According to PBEsol ΔSCF on r2SCAN+rVV10 geometries, a Ga atom (bonded to 2 C, and to O of the surface) of intact adsorbed GaEt3 on bare amorphous InGaZnO4 (coverage 0.86 per nm²) (remark: its lab check passed, but had no case like this; one small patch, and a learned potential made the glass; partly dissociated, with a bond stretched by over 18%; at best metastable, as a reacted form is lower) has a core-level Ga 2p3/2 binding-energy shift (relative to the substrate's own line) of 0.01 eV.
At the PBEsol ΔSCF on r2SCAN+rVV10 geometries level, a surface Ga atom (bonded to 4 N; 2.6 Å below the surface's top heavy atom; one of 6 alike) of GaN(10$\bar{1}$0) surface with every topmost Ga capped by one OH and every topmost N by one H (remark: its lab check passed, but had no case like this) shows a core-level Ga 2p3/2 binding-energy shift (relative to the substrate's own line) of 0.23 eV.